Sc2ZnZr, (110)-oriented film, about 9 Å thick (on the ordered crystal's own axes), with Y for the outermost Sc by mTASK → E_vac − EF 2.92 eV
cubic Laves phase lanthanum dialuminide, Ge at the Al position (GeAl), 1 in 16 by vdW-DF3-opt1 → density of states within about 0.4 eV of the Fermi energy 0.603 states/eV per atom
Fe2Pd6Cu in Fmmm, (001) surface, 11.6 Å film by DFT-HSE06 → calculated band gap 0.00 eV
graphite (carbon) in P63/mmc, substitutional Zn (ZnC) (site 1 of 2), 1 in 48 by MS0 (remark: doubtful: it includes the strain energy of another functional's geometry) → substitution energy 10.13 eV
InN6Sc5 in Pmmm, neutral N vacancy (VN) (site 1 of 4), 24-atom cell by DFT-HSE06 → calculated widest DOS gap near the Fermi level EF 0.715 eV, calculated E_gap (HOMO-LUMO) 0.000 eV
HfO6Sr2Zr in Fm-3m by MS2 → calculated band gap 3.87 eV
La2Mg3Zn3 in R3m, (11-20) slab, 5.0 Å film by DFT-r2SCAN → calculated band gap 0.00 eV
AgF4Mg in P21/c, (001) slab, 5.4 Å film by DFT-PBEsol → density of states within about 0.2 eV of the Fermi energy 0.693 states/eV per atom
Au2Pd3Pt in P4/mmm, (101) slab, 13.6 Å film by vdW-DF3-opt1 → E_vac − EF 5.40 eV
AlCoHfIr in F-43m by PET-OMat-S (machine-learned potential) (remark: without LO-TO splitting) → highest Γ-point phonon frequency 271 cm^-1
C8Hf5TaW2 in P2/m by DFT-HSE06 → density of states within about 0.4 eV of the Fermi energy 0.202 states/eV per atom, mixing energy relative to Ta3WC4 and Hf3WC4 in the R-3m structure -23.25 meV per atom
Ce3La3MgSn in P-4m2 by DFT (LDA) → total magnetic moment per atom 0.23 μB/atom